Calculated properties

Task: estimate the r²SCAN with spin–orbit coupling result for MnNi4Au [F-43m, #216].
Answer: spin magnetization 0.96 T

Q: What does r²SCAN with spin–orbit coupling give for V6NiAs [Pm-3, #200]?
A: The spin magnetization is 0.37 T.

Task: estimate the r²SCAN with spin–orbit coupling result for LuFe4Al8 [I4/mmm].
Answer: spin magnetization 0.43 T

Task: estimate the r²SCAN with spin–orbit coupling result for BaOsF6 [R-3, #148] (remark: may be wrong, to judge by measurements).
Answer: spin magnetization 0.20 T

Task: estimate the r²SCAN with spin–orbit coupling result for V6NiSi [Pm-3, #200].
Answer: spin magnetization 0.32 T

Task: estimate the r²SCAN with spin–orbit coupling result for half-Heusler TiIrSn.
Answer: spin magnetization 0.19 T

Task: estimate the r²SCAN with spin–orbit coupling result for Ti4Mn3Cu [P4/mmm, #123].
Answer: spin magnetization 0.20 T

Experiment gives Mn4N (Pm-3m) a saturation magnetisation of 0.23 T (cubic, 298 K).
Q: What does r²SCAN with spin–orbit coupling give for antiperovskite tetramanganese nitride?
A: The spin magnetization is 1.08 T.